Simulation summary

Compound & Theory & Epitaxial strain on nickel (001) at the optimal symmetry-conserving lattice match [%] & Smallest commensurate supercell area on Ni(001) with at most 2% strain [Å²] & Misfit strain ε on Ni(001) (optimal simple match with symmetry preserved) [%] & Lattice mismatch strain with Ni(001) at the best simple match [%] \\
\hline
cubic perovskite SrCrO3 & r²SCAN & 8.7 & 163 & 8.7 & 8.7 \\